First-principles data

Crystal, System, Functional, Remark, Result
an isolated pair of neutral Be and Hf atoms, "lowest electronic state found, the interaction energy over the bare nuclei's repulsion", scalar-relativistic r2SCAN, "not checked against measurements; lacks spin-orbit coupling, which matters here", screening function (1.3 Å apart) 0.00302; screening function (1.4 Å apart) 0.00220; screening function (1.5 Å apart) 0.00161; screening function (1.6 Å apart) 0.00117; screening function (1.8 Å apart) 0.000588; screening function (2 Å apart) -0.000101
oxidative addition RhH(CO)3(g) + SiH2Cl2(g) → RhH(SiH2Cl)Cl(CO)3(g), -, transition-state theory with Eckart tunneling on PBE0-D3(BJ)//ωB97X-D3(BJ), the same calculation in ωB97M-V missed its lab check on rates; may be far slower at low pressure, "log10 of the rate constant in cm³ molecule⁻¹ s⁻¹ (100 °C, high-pressure limit) -23.6; log10 of the rate constant in cm³ molecule⁻¹ s⁻¹ (200 °C, high-pressure limit) -21.8; log10 of the rate constant in cm³ molecule⁻¹ s⁻¹ (300 °C, high-pressure limit) -20.7; log10 of the rate constant in cm³ molecule⁻¹ s⁻¹ (400 °C, high-pressure limit) -19.9"
wurtzite ZnO with Be on 25% of the cation sites, "(0001) film at +3% biaxial strain, one quasi-random Zn36Be12O48 cell, single domain", r2SCAN+rVV10, not checked against measurements, "piezoelectric constant e33 1.77 C/m²; piezoelectric constant e31 -0.35 C/m²; piezoelectric constant e15 -0.27 C/m²; piezoelectric constant e31,f of a clamped film -1.31 C/m²"
chlorine-terminated Ge(110) surface, "reaction GeH4(g) + Cl* → GeH3* + HCl(g) (exchange with a surface group; the two bonds swap partners) at a surface Ge atom, 1.36 nm² cell", ωB97M-V//r2SCAN+rVV10 with a CCSD(T) cluster correction, not checked against measurements; includes a rearrangement after desorption; includes the strain of a crowded layer, "overall barrier (largest rise from any state to a later one, desorption included) 2.71 eV"
amorphous In-Ga-Zn oxide (In:Ga:Zn = 3:1:2), "O atom (neighbours In at 2.14 Å (which has 6 O), In at 2.15 Å (5 O), In at 2.20 Å (5 O), In at 2.53 Å (5 O); 2.52 Å from the defect) at an O vacancy (charge +1; the missing O was bonded to 3 In; nearest metals In at 2.0 Å, In at 2.0 Å, In at 2.2 Å, Ga at 3.5 Å and Zn at 3.7 Å)", r²SCAN, not checked against measurements; a learned potential made the glass; this form is never the stable one in HSE06, isotropic ¹⁷O hyperfine coupling -75.2 MHz; principal ¹⁷O hyperfine value (smallest in size) -67.0 MHz; principal ¹⁷O hyperfine value (middle in size) -68.3 MHz; principal ¹⁷O hyperfine value (largest in size) -90.4 MHz
gaseous TaF4(NCO), name: tetrafluoro(isocyanato)tantalum, ωB97M-V without VV10//ωB97X-D3(BJ), -, dipole moment 0.74 D
"vacancy-compensated HfO2:Y (space group Pca21, 12.5 at.% Y on a cation basis, 3.12% of O sites empty, dopants filling neighboring cation planes ⊥ c in turn)", "stress-free, Hf28Y4O62 cell, single domain, axis 1 the long one and 3 along the polarization as counted from fluorite", GGA-PBEsol, not checked against measurements; a more distorted form of the stress-free polar phase is lower, elastic constant C11 359 GPa; elastic constant C22 376 GPa; elastic constant C33 373 GPa; elastic constant C23 130 GPa; elastic constant C13 114 GPa; elastic constant C12 146 GPa
monoclinic P21/c Hf0.5Zr0.5O2 with 6.25% Si substitution on the cation sublattice and 3.12% uncompensated vacancies on the O sublattice, "stress-free, one quasi-random Hf15Zr15Si2O62 cell", HSE, not checked against measurements, mean static permittivity (at fixed strain) 19.0; mean optical permittivity 4.61; lowest principal static permittivity (at fixed strain) 16.1; middle principal static permittivity (at fixed strain) 19.5; highest principal static permittivity (at fixed strain) 21.3
"dehydrated amorphous SiO2 with strained, exposed Si sites and 1.4 free OH/nm²", "Si atom (bonded to H and 3 C) of intact adsorbed SiHMe3, coverage 0.69 per nm²", HSE06 ΔSCF on r2SCAN+rVV10 geometries, "not checked against measurements; one small patch, and a learned potential made the glass; the surface is metastable, as it has a lower form; at best metastable, as a reacted form is lower", core-level Si 2p3/2 binding-energy shift (relative to Si bonded to H and 3 C in gaseous SiHMe3) 1.15 eV
Cd-doped wurtzite ZnO with Cd on 16.7% of cation sites, "stress-free, one quasi-random Zn40Cd8O48 cell, single domain", r2SCAN+rVV10, not checked against measurements, elastic constant C11 194 GPa; elastic constant C12 128 GPa; elastic constant C13 115 GPa; elastic constant C33 196 GPa; elastic constant C44 32 GPa
amorphous oxide with a metal composition of In:Ga:Zn = 3:1:1, "O atom (bonded to 2 In, 1 Ga and 1 Zn at 1.90 to 2.35 Å), defect-free, quenched sample 2", r²SCAN, such values missed their lab check; a learned potential made the glass, quadrupole coupling C_Q of ¹⁷O 2.56 MHz; field-gradient asymmetry η 0.87
Mg-substituted polar orthorhombic ZrO2 with Mg on 3.12% of cation sites and 1.56% of the O sites vacant to compensate it, "(001) film at -1% biaxial strain, one quasi-random Zr31MgO63 cell, uniform polarization reversal with the polar and spacer layers swapping roles", HSE06 on r2SCAN+rVV10 geometries, -, calculated band gap (at the transition state) 5.4 eV
gas-phase dissociation SnMe2(CF3)⁻ → SnMe(CF3)⁻ + CH3, -, ωB97M-V//ωB97X-D3(BJ), not checked against measurements, dissociation energy at 0 K 2.50 eV
gaseous SnH3(SMe)⁺, "doublet, cation of: trihydrido(methanethiolato)tin", ωB97X-D3(BJ), -, Hirshfeld charge on the Sn atom 0.56 e; Hirshfeld charge on each lone H on the central Sn -0.02 e; Hirshfeld charge on the methanethiolato ligand 0.51 e; Hirshfeld spin population on the Sn atom 0.02; Hirshfeld spin population on each lone H on the central Sn 0; Hirshfeld spin population on the methanethiolato ligand 0.96
α-PbO2-type TiO2 with 1 Mg and 2 Sb both substituting for Ti per 8 formula units, "lowest arrangement found, stress-free, space group C2", r2SCAN+rVV10, not checked against measurements; the α-PbO2-type cell's phonons weren't tested, mean bond length of Sb 1.984 Å; effective coordination number of Sb 6; mean bond length of Ti 1.939 Å; effective coordination number of Ti 5.4; mean bond length of Mg 2.066 Å; effective coordination number of Mg 5.8
"acetylacetone (enol) adsorbed on bare Si(100), with buckled dimers (p(2×2))", "coverage 0.85 per nm², intact", r2SCAN+rVV10, "at best metastable, as a reacted form is lower in r2SCAN+rVV10", deformation energy of the surface 0.40 eV; deformation energy of the adsorbate 3.27 eV; interaction energy of the deformed adsorbate and surface -6.19 eV; nonlocal dispersion term of the adsorption energy -0.37 eV
Co-substituted polar orthorhombic Hf0.5Zr0.5O2 with Co on 3.12% of cation sites and 1.56% of the O sites vacant to compensate it, "stress-free, one quasi-random Zr16Hf15CoO63 cell, uniform polarization reversal with the polar and spacer layers swapping roles", r2SCAN+rVV10, -, mean travel of the anions relative to the cations 0.550 Å; effective charge of an anion over its travel -1.96 e
CHOH(ads) on Pt(111), -, r2SCAN+rVV10//rev-vdW-DF2, the same calculation in rev-vdW-DF2 missed its lab check, "formation energy (against CH4(g), H2O(g) and H2(g)) 1.00 eV"
amorphous oxide with a metal composition of In:Ga:Zn = 4:1:1, "O atom (bonded to 2 In and 1 Ga at 1.83 to 2.17 Å), defect-free, quenched sample 4", r²SCAN, such values missed their lab check; a learned potential made the glass, quadrupole coupling C_Q of ¹⁷O 4.78 MHz; field-gradient asymmetry η 0.67
amorphous oxide with a metal composition of In:Ga:Zn = 3:2:1, "In atom (neighbours O at 2.10, 2.11, 2.16, 2.17 and 2.21 Å; nearest metal Zn at 3.37 Å; 5.11 Å from the defect) at an O vacancy (charge +1; the missing O was bonded to 3 In; nearest metals In at 2.1 Å, In at 2.2 Å, In at 2.3 Å, Ga at 3.0 Å and Ga at 3.4 Å)", r²SCAN, not checked against measurements; a learned potential made the glass; it may ionize in a larger cell; this method's Ga and In couplings were 30 to 70% too small in two measured radicals; the isotropic part lacks core polarization; this form is never the stable one in HSE06, isotropic ¹¹⁵In hyperfine coupling 119 MHz; principal ¹¹⁵In hyperfine value (smallest in size) 117 MHz; principal ¹¹⁵In hyperfine value (middle in size) 117 MHz; principal ¹¹⁵In hyperfine value (largest in size) 123 MHz
unimolecular decomposition of MoH(CO)3(g) to Mo(CO)3(g) and H(g), -, PBE0-D3(BJ)//ωB97X-D3(BJ), not checked against measurements, bond dissociation energy at 0 K 1.66 eV
dissociative electron attachment to gas-phase CH2F2 yielding H⁻ and CHF2, -, r2SCAN-D4//ωB97X-D3(BJ), not checked against measurements, thermochemical threshold energy at 0 K 3.38 eV
amorphous HfO2 sandwiched between two Ru(0001) electrodes, model's 15 Ru atoms bonded to nine Ru and one O in the electrode in a stack, PBEsol on r2SCAN geometries, "atoms' shifts narrowly missed their lab check; one small model of the interface; the stack has a lower, rebuilt form", mean initial-state Ru 3d binding-energy shift (relative to the mean line inside the electrode) -0.13 eV; lowest initial-state Ru 3d binding-energy shift (relative to the mean line inside the electrode) -0.33 eV; highest initial-state Ru 3d binding-energy shift (relative to the mean line inside the electrode) 0.02 eV
Mg-substituted polar orthorhombic Hf0.5Zr0.5O2 with Mg on 6.25% of cation sites and 3.12% of the O sites vacant to compensate it, "stress-free, one quasi-random Hf15Zr15Mg2O62 cell", GGA-PBEsol, not checked against measurements, Hill bulk modulus 203 GPa; Hill shear modulus 94 GPa